{"formula": "the reaction MoF6* + Si* → MoF5* + SiF* on Mo(321)", "xc": "harmonic transition-state theory on r²SCAN+rVV10//rev-vdW-DF2", "remark": "the same calculation in rev-vdW-DF2 missed its lab check on barriers; only an estimate, as no saddle converged; a reactant or product has no intact minimum", "log10 of the backward rate constant in s⁻¹ (300 °C, per site at unit coverages)": -13.6}
{"formula": "reaction Si2H6* → 2 SiH3* on Mo/Si-terminated tetragonal MoSi2(110)", "xc": "harmonic transition-state theory on RPBE//rev-vdW-DF2", "remark": "it probably has a faster way to split", "log10 of the backward rate constant in s⁻¹ (300 °C, per site at unit coverages)": 8.8, "log10 of the reaction probability per collision from the gas (300 °C)": 0.0}